Calculations on the (100) facet of GeMgYb in Pnma, #62 (3.6 Å thick film) with DFT-r2SCAN yield a conduction band minimum below the vacuum level of 2.31 eV. Calculations on As8Ca3Ni2Pd2Sr in Cm, #8 with DFT-PBEsol yield a calculated band-gap energy of 0.00 eV. With DFT-HSE06, we obtain for the (010) facet of C2La6N in C2/m, #12 (7.3 Å thick film) (remark: doubtful: it includes the strain energy of another functional's geometry) a surface formation energy of 0.75 J/m². With AM05, we obtain for YbNiSb in F-43m (remark: 4f moments left out) a DOS within ~0.4 eV of EF of 0.935 states/eV per atom and a largest local magnetic moment (spin contribution) of 0.000 μB. With DFT-r2SCAN, we obtain for a neutral Nb vacancy (site 1 of 4) in Nb2AsP in P1 (24-atom cell) an average outward displacement of the defect's nearest neighbors of -0.015 Å and a maximum host-atom displacement of 0.064 Å. With TASK, we obtain for the (11-20) facet of Au4BaSr in P6/mmm, #191 (7.1 Å thick film) a DOS within ~0.2 eV of EF of 0.271 states/eV per atom. With rVV10, we obtain for an isolated sheet of CoFeTe4 in P2/m, #10 (2 ML) a net magnetization of 0.25 μ_B/atom. With DFT-r2SCAN, we obtain for the (110) surface of PdCrO4 in I41md (8.9 Å film) a ⟨dNN⟩ of 1.842 Å, a film thickness measured between the outermost atomic centers of 8.531 Å and a shortest interatomic distance of 1.681 Å. Calculations on the (010) facet of Al5As4N in Cm, #8 (7.7 Å thick film) with vdW-DF3-opt2 (remark: doubtful: it includes the strain energy of another functional's geometry) yield a surface formation energy of 0.76 J/m². With DFT-PBEsol, we obtain for Ir4Bi4TeS3 in R3 a me* of 0.34 m₀. With DFT-HSE06, we obtain for Mn substituting for In in In2Si2O7 in C2/m (1 in 6) a substitution energy E_sub of -0.04 eV. Calculations on Ir2Ti in Cmmm, #65 with PET-MAD-S 1.6 (machine-learned potential) yield a lowest q = 0 optical phonon frequency ν_opt (minus sign if imaginary) of 87.30 1/cm. Calculations on Au5Ga2Pb2 in C2/m, #12 with PET-MAD-S 1.6 (machine-learned potential) yield a GH of 13.40 GPa, a modulus of elasticity (Hill average) of 37.84 GPa, a maximum zone-centre phonon frequency ω_max of the modelled cell of 179.9 1/cm, a polycrystalline Poisson's ratio ν (Hill average) of 0.412, a longitudinal sound velocity vl (polycrystalline) of 2.604 km s⁻¹ and a shear sound speed (polycrystalline) of 1.007 km s⁻¹. With TM, we obtain for the (001) facet of roterbärite (BiCuPdSe3) (20.0 Å thick film) a conduction band minimum below the vacuum level of 4.31 eV. With optB88-vdW, we obtain for Nb2PdS6 in C2/m, #12 a DOS within ~0.4 eV of EF of 0.169 states/eV per atom. Calculations on Be3ZnO4 in I-42m with DFT-HSE06 yield a calculated largest energy gap near the Fermi level of 6.379 eV and a calculated occupied-unoccupied gap of 6.379 eV. Calculations on a neutral Hg-on-S antisite (HgS) in Cd2HgSTe2 in I-4m2, #119 (vs. pure elements, 30 atoms/cell) with DFT-PBEsol yield a formation enthalpy of 2.66 eV. Calculations on a neutral Co vacancy (site 5 of 6) in Co3Cu2 in Cm (30-atom cell, Cu-rich) with DFT-HSE06 (remark: doubtful: it includes the strain energy of another functional's geometry) yield a formation enthalpy of 0.76 eV. With rVV10, we obtain for a P-for-N substitution (PN) (site 1 of 3) in ClN5S5 in C2/c, #15 (substituted fraction x = 1/20) a substitution energy E_sub of -0.30 eV. Calculations on a Si-for-Al substitution (SiAl) (site 4 of 6) in Al3N4Sc in P3m1, #156 (substituted fraction x = 1/18) with DFT-r2SCAN yield a substitution energy E_sub of 2.12 eV. With DFT-r2SCAN, we obtain for HfIr4Zr in F-43m, #216 an enthalpy of formation of -0.73 eV per atom. With DFT-r2SCAN, we obtain for an O-for-N substitution (ON) (next to 3 Cr and 3 Ti) in CrN4Ti2Zr in R3m, #160 (substituted fraction x = 1/16) a DOS within ~0.4 eV of EF of 0.335 states/eV per atom, a degree of spin polarisation around EF of -5.20 %, a total magnetization of the cell of 8.938 μB and a largest local magnetic moment (spin contribution) of 2.385 μB. Calculations on AsCoO6Sr in P312, #149 with DFT-PBEsol yield an enthalpy of formation of -1.61 eV per atom. Calculations on Al3BIr6Y2 in P-6m2, #187 with rSCAN (remark: doubtful: it includes the strain energy of another functional's geometry) yield an enthalpy of formation of -0.82 eV per atom.